| compound | space group | functional | per-atom electron population of the occupied Hf(5d) states | mean energy of the filled hafnium 5d states measured from the Fermi level [eV] | per-atom electron population of the occupied W(5d) states | mean energy of the filled tungsten 5d states measured from the Fermi level [eV] | per-atom electron population of the occupied Cr(3d) states | mean energy of the filled chromium 3d states measured from the Fermi level [eV] |
|---|---|---|---|---|---|---|---|---|
| orthorhombic HfWCr | Imma | r²SCAN | 3.0 | -1.85 | 5.0 | -2.37 | 5.1 | -1.79 |